Q: What does r²SCAN give for Ca2Pd5Cu5 [Pmmm, #47]?
A: The theoretical density is 7.95 g/cm3, the E_compound − E_competing phases is 16 meV atom⁻¹, the crystal binding energy relative to isolated atoms is 4.05 eV per atom and the DOS at EF is 0.32 per eV per atom.

Task: estimate the r2SCAN0 result for Ba8Zr7TiO24 [P4mm, #99].
Answer: theoretical density 6.26 g/cm3

Task: estimate the HSE06 result for LiAgGa2S4 [Pc, #7].
Answer: theoretical bandgap 3.28 eV

Q: What does RPBE give for antiperovskite Sr3PbO [Pm-3m, #221]?
A: The Ead of N using RPBE is 0.57 eV.